Crystal	System	Theory	d_min(V–S) [Å]	Energy cost of deforming the sheet [eV]
one V atom on free-standing monolayer 1H-MoS2 with O in place of both S atoms of one column	at the transition state for passing through	r²SCAN+rVV10	2.43	6.44